SCAN predicts that the point defect V_K⁰ in K-Pb compound KPb₂ [#227] (24-atom supercell, K-rich conditions) (remark: doubtful: it includes the strain energy of another functional's geometry) has an energy of formation of 1.9 eV.
revPBE predicts that a (010)-oriented surface of Ga₃P₂As [#44] (11.8 Å thick film) has a calculated min. direct gap of 1.565 eV.
GGA-PBEsol predicts that HgTe (mercury telluride) [#216] has a lattice parameter along the a axis of 6.510 Å, a ρ of 7.903 g/cm³, a nearest-neighbor distance averaged over all atoms of 2.819 Å and a minimum atomic pair distance r_min of 2.819 Å. Experimentally, HgTe (F-43m) has a = 6.43 Å (zincblende, 298 K) and a density of 8.1 g/cm³ (zincblende, 300 K).
GGA-PBE predicts that the (11-20) surface of SrMg2N2 [P-3m1] (3.6 Å film) has a calculated band gap of 0.5 eV.